| crystal | symmetry | case | method | remark | result |
|---|---|---|---|---|---|
| CsAlO2 | I41/amd | Si substituting for Al, under -1% of biaxial strain in the (001) plane, 1 in 8 | DFT-PBEsol | doubtful | total spin magnetic moment of the cell 0.178 μ_B; max. atomic spin moment ms 0.004 μ_B |
| CdGeCl6 | - | nanosheet | DFT-PBE | - | VBM depth below vacuum 7.67 eV |
| cristobalite-like boron arsenate | - | (100) surface, film thickness 4.6 Å | DFT-PBE | - | E_surf 1.32 J/m² |
| BiRu2AsO6 | R3, No. 146 | - | DFT-r2SCAN | - | calculated largest eigenvalue gap in the neighborhood of the Fermi level 1.077 eV; calculated highest occupied to lowest unoccupied eigenvalue gap 0.000 eV |
| B2 NiAl | Pm-3m | (110) surface, 10.0 Å film | DFT (LDA) | doubtful: the k-mesh, or the interpolation on it, may be too coarse | N(E) within ~0.2 eV of EF 0.475 states/eV per atom |
| NaLiCuW2O8 | P1, No. 1 | - | LDA+U | doubtful | directional harmonic mean hole mass ⟨1/mh*⟩⁻¹ 1.213 mₑ |
| TiNb3C2N2 | P-6m2 | (11-20) surface, 6.1 Å film | DFT-r2SCAN | - | E_surf 2.94 J/m² |
| tin(IV) sulfide | P42/nmc, No. 137 | - | PBE+D3(BJ) | - | highest Γ-point phonon frequency of the simulation cell 374.1 cm⁻¹ |
| Pb3GeSSe2Te | - | nanosheet | SevenNet-l3i5 (machine-learned potential) | - | formation energy per atom -0.39 eV per atom |
| Ta3VO10 | Pm, No. 6 | substitutional N impurity at the O site (N_O) (site 10 of 10), 5% N doping | DFT-PBEsol | - | lattice constant a 3.891 Å; length of lattice vector b 3.784 Å; c-axis lattice parameter 12.72 Å; average distance from the dopant site to its 2 nearest neighbors 1.984 Å; volumetric strain based on volume per atom 0.374 % |
| ScBC | P63/mmc, No. 194 | - | DFT (LDA) | - | N(E) within ~0.4 eV of EF 0.145 states/eV per atom |
| CdI2 | - | S substituting for I in a sheet, under +1% of biaxial strain in its plane, 4.17% S | DFT-PBEsol | - | calculated largest eigenvalue gap in the neighborhood of the Fermi level 2.276 eV; calculated highest occupied to lowest unoccupied eigenvalue gap 0.168 eV |